gaseous BMeF2⁺, doublet, cation of: difluoro(methyl)borane by ωB97X-D3(BJ) (remark: a structure keeps a stray imaginary mode) => q_Hirshfeld(B) 0.56 e, Hirshfeld charge of the methyl ligand 0.46 e, Hirshfeld partial charge on each fluorine atom -0.01 e, spin population (Hirshfeld) of the boron atom 0.21, Hirshfeld spin population ρ_s(CH₃) 0.63, lowest Hirshfeld spin population on a single F atom 0.07